Calculated properties

* Hf(NEtMe)4 adsorbed on bare α-quartz SiO2(0001), closed by siloxane bridges, coverage 0.70 per nm², intact: ωB97M-V//r2SCAN+rVV10 (remark: not checked against measurements) adsorption energy (negative if bound) -0.82 eV
* acetic acid adsorbed on aminated monoclinic HfO2(001), with 3.8 bridging NH2 and 3.8 bridging OH per nm², coverage 0.95 per nm², intact: RPA@PBEsol//r2SCAN+rVV10 (remark: not checked against measurements; the surface is metastable, as it has a lower form; at best metastable, as a reacted form is lower in r2SCAN+rVV10; a bond of the surface opens) adsorption energy (negative if bound) -1.07 eV
* H2O adsorbed on GaN(0001), with NH2 on three in four of the top Ga atoms and NH3 on the rest, coverage 0.95 per nm², intact: rev-vdW-DF2//r2SCAN+rVV10 (remark: not checked against measurements; the slab has an unscreened polarization field) adsorption energy (negative if bound) -0.31 eV
* N₂O on OH-terminated hexagonal La₂O₃(0001) with 10.0 OH per square nanometre, coverage 0.83 per nm², intact: RPBE-D3//r2SCAN+rVV10 (remark: not checked against measurements; one of several forms of this termination; the surface is metastable, as it has a lower form) adsorption energy (negative if bound) -0.24 eV
* OH on the (111) face of fluorinated bixbyite In₂O₃ with 3.4 bridging F/nm², coverage 0.56 per nm², intact: RPBE-D3//r2SCAN+rVV10 (remark: not checked against measurements) adsorption energy (negative if bound) -1.11 eV
* benzene adsorbed on TiN(111), with a full layer of O in the places of the next N, coverage 1.08 per nm², intact: rev-vdW-DF2 (remark: not checked against measurements; an idealized termination) adsorption energy (negative if bound) -0.44 eV
* Al(CH3)2Cl adsorbed on Al-terminated γ-TiAl(110) precovered with 8.8 Cl per nm², 1.37 nm² cell: rev-vdW-DF2 (remark: this method missed its lab check on clean surfaces; the surface itself rearranges; the layer rearranges into a lower form than its reference; an adsorbed state may be short-lived; the search may have missed a lower arrangement of the layer; may include a further rebuilding of the surface; the layer is metastable) adsorption energy (negative if bound) -0.37 eV
* N₂ on the AlN(0001) surface with 3/4 ML NH₂ and 1/4 ML NH₃ on the top Al atoms, coverage 1.00 per nm², intact: r2SCAN+rVV10 (remark: not checked against measurements; the slab has an unscreened polarization field) adsorption energy (negative if bound) -0.11 eV